DFT results

| compound | space group | theory | result |
|---|---|---|---|
| Ca₂InSn | P2₁/m, No. 11 | r²SCAN | main component Vzz of the EFG tensor at In 5.04 ×10²¹ V/m²; ηQ(In) 0.27; abs(CQ) for In 94.1 MHz; maximum indium nuclear quadrupole resonance (NQR) frequency 15.6 MHz; main component Vzz of the EFG tensor at Sn 3.03 ×10²¹ V/m²; ηQ(Sn) 0.18 |
| CsAg₂VO₄ | I-42m, No. 121 | r²SCAN | main component Vzz of the EFG tensor at Cs -2.10 ×10²¹ V/m²; ηQ(Cs) 0.00; abs(CQ) for Cs 0.174 MHz; maximum cesium nuclear quadrupole resonance (NQR) frequency 0.037 MHz; main component Vzz of the EFG tensor at Ag 9.51 ×10²¹ V/m²; ηQ(Ag) 0.00 |
| Ba₂BiSb₂ | Immm, No. 71 | r²SCAN+rVV10 | stiffness matrix element C44 16.6 GPa; stiffness matrix element C55 28.0 GPa; stiffness matrix element C66 15.3 GPa |
| Nb₂PtS₆ | C2/m, No. 12 | r²SCAN+rVV10 | stiffness matrix element C46 -2.6 GPa |